PBE run on rhombohedral Al₄NiAg₃ (space group R3̄m) finished: compression modulus = 103 GPa
LDA run on monoclinic ZrSnS₄ (space group P2/m) (remark: doubtful: it includes the strain energy of another functional's geometry) finished: ΔEf = -1.0 eV atom⁻¹
vdW-DF run on Na3LiS4 (space group P-6m2) (remark: doubtful: it includes the strain energy of another functional's geometry) finished: ΔEf = -1.1 eV atom⁻¹
PBE run on monoclinic HfO2 (space group P21/c), (001) surface, 7.8 Å film finished: specific surface energy = 1.3 J/m²
HSE06@PBE run on MgZn2Te3 (space group P3m1), (11-20) surface, 6.5 Å film finished: calculated VBM–CBM gap = 2.6 eV
r2SCAN run on tetragonal TaSiAs(100) (space group P4/nmm), 7.0 Å thick film finished: average DOS within approximately ±0.2 eV of the Fermi level = 0.584 states/eV per atom
SCAN run on rhombohedral GaP (space group R3̄m), at a (0001) biaxial strain of +0.75% finished: calculated largest gap near EF = 1.133 eV, calculated energy gap between occupied and unoccupied states = 1.133 eV [measured: unstrained GaP (phase not stated): band gap 2.24 eV (indirect, approximate)]
rVV10 run on β-MgCl2 (space group P-3m1), sheet, 1 layer finished: ionization potential (IP) = 8.3 eV
PBE0@PBE run on SiC7 (space group Amm2) finished: calculated VBM–CBM gap = 3.4 eV
LDA run on wurtzite GaN(101̄0), 8.4 Å thick film (remark: doubtful: it includes the strain energy of another functional's geometry) finished: specific surface energy = 2.0 J/m²
r2SCAN run on orthorhombic MgScB₄ (space group Immm) finished: ΔEf = -0.5 eV atom⁻¹
PBEsol run on TiO₂, (001) slab, slab thickness of about 14 Å finished: unit cell dimension a = 3.719 Å, lattice constant b = 5.911 Å, average nearest-neighbour interatomic distance = 1.833 Å, thickness between the outermost atoms = 12.23 Å